First-principles data

GGA-PBEsol predicts that a (001) slab of fcc Ru (9.4 Å thick film) has a work function of 5.0 eV. As measured, Ru (P63/mmc) has a work function of 5.52 eV ((001) face, macroscopic work function).

PBEsol+D3(BJ) predicts that a (110) film of BaCl2 (about 10 Å thick) has an electron affinity of 1.5 eV.

DFT-LDA predicts that a (112̄0) slab of AlGaN₂ (P3m1, #156) (6.2 Å thick film) has an electron affinity of 3.8 eV.

GGA-PBE gives a (010) slab of AgK₂S₄Ta (Fddd, #70) (10.1 Å thick film) a surface energy of 0.2 J/m2.